Calculated properties

GaB3N2P2, sheet / HSE06 / theoretical smallest direct gap 3.124 eV
rhombohedral B7P4Sb3 in R3m, rhombohedral / HSE06 / theoretical smallest direct gap 1.777 eV
trigonal potassium ruthenium aluminum hydride KRuAlH6 in P312, trigonal / MS2 / theoretical smallest direct gap 2.573 eV
orthorhombic CClN in Imm2, orthorhombic / EV93 / theoretical smallest direct gap 5.990 eV